| Formula | Case | Functional | Remark | Result |
|---|---|---|---|---|
| Ta(NMe2)5 adsorbed on Si(100)-(2×1), with one NH2 and one H on each dimer, and every NH2 on the same side of the row | coverage 0.85 × 10¹⁴ cm⁻², molecular state | ωB97M-V//r2SCAN+rVV10 | not checked against measurements | adsorption energy (negative if bound) -0.79 eV |
| (0001) face of beta-Si3N4 carrying 6.0 NH2 sites and 6.0 NH sites per nm² | band of the umbrella of CH3 bonded to N (mixed with the antisymmetric deformation of CH3 bonded to Si; 2 modes per cell) at the reacting site after the step N-H* + SiMe2(NMe2)2 → N-SiMe2(NMe2)* + HNMe2, 1.5 nm² supercell | r2SCAN+rVV10 | the product may have lower forms | share of the named motion in the band 76 % |